Calculations on trigonal YLuAl2O6 (P-3m1) (+2% uniaxial strain along [1-100]) with WC yield a computed band gap E$_{g}$ of 3.42 eV. Calculations on Ba3Sr5Mg (Imm2) with GGA-PBEsol yield a computed band gap E$_{g}$ of 0.00 eV. Calculations on orthorhombic Ba$_{5}$SrTi$_{4}$O$_{14}$ (Amm2) (+1% strain along [001], no Poisson relaxation) with HSE yield a computed band gap E$_{g}$ of 3.36 eV. With HSE, we obtain for TiMnO$_{3}$-II (at 10 GPa) a computed band gap E$_{g}$ of 2.93 eV. Calculations on cubic CaH$_{2}$ (Fm$\bar{3}$m) (+1% (001) biaxial strain) with r²SCAN yield a computed band gap E$_{g}$ of 0.59 eV. With RS-DDH, we obtain for rhombohedral LiAgC$_{2}$N$_{2}$ (R$\bar{3}$m) a computed band gap E$_{g}$ of 3.80 eV. Calculations on scheelite SrWO$_{4}$ (I4$_{1}$/a) (+1.5% shear deformation between [001] and [100]) with GW (G0W0 from HSE06) yield a computed band gap E$_{g}$ of 7.13 eV. With sX-LDA, we obtain for monoclinic Rb$_{2}$AsGeH (P2$_{1}$/m) a computed band gap E$_{g}$ of 0.50 eV. Calculations on orthorhombic Al$_{3}$In$_{3}$P$_{2}$As$_{3}$Sb (Pmm2) with HSE yield a computed band gap E$_{g}$ of 1.29 eV. With GGA-PBEsol, we obtain for tetragonal Mg$_{2}$Pb$_{2}$SnSe$_{5}$ (I4/mmm) (at 2 GPa) a computed band gap E$_{g}$ of 0.00 eV. Calculations on monoclinic InBiSb$_{2}$S$_{3}$Te$_{3}$ (Pm) with PBE0 yield a computed band gap E$_{g}$ of 1.05 eV. With HSE, we obtain for monoclinic ordered GeSe$_{0.5}$Te$_{0.5}$ (Cm) (+3% (001) biaxial strain) a computed band gap E$_{g}$ of 0.54 eV.